Simulation summary

Q: What does r2SCAN+rVV10 give for the (100) surface of Li2Ag8Pb5Mg5S20 (I-4)?
A: The surface energy is 0.55 J/m2.

Task: estimate the r²SCAN result for the Ni2CuZn2Ga (103) surface (P4/mmm) (spin-paired calculation).
Answer: surface energy 1.44 J/m2

Task: estimate the r²SCAN result for the V6Ni16Si7 (100) surface (Fm-3m).
Answer: surface energy 2.42 J/m2

Task: estimate the r²SCAN result for the LaNiInH2 (120) surface (Amm2) (spin-paired calculation).
Answer: surface energy 0.95 J/m2